Calculated properties

formula & space group & system & method & result \\
\hline
Ne & Fm-3m & - & rVV10 & Hill shear modulus 1.53 GPa; Hill Young's modulus E$_H$ 3.97 GPa; C$_{11}$ 4.35 GPa; C$_{12}$ 2.73 GPa; C$_{44}$ 2.34 GPa \\
orthorhombic LaMn$_2$Si$_2$N & Cmmm & +1% strain along [100], no Poisson relaxation & r2SCAN meta-GGA & near-Fermi-level density of states (DOS, window half-width ≈ 0.4 eV) 0.446 states/eV per atom; largest local magnetic moment (spin contribution) 2.701 Bohr magnetons \\
cubic NaCdF$_3$ & Pm$\bar{3}$m & - & r2SCAN+rVV10 & electron band mass 0.49 m0 \\
monoclinic C$_4$H$_{12}$Br$_4$CuN$_2$ & C2/c & - & DFT-LDA & volume per atom 11.2 Å³/atom \\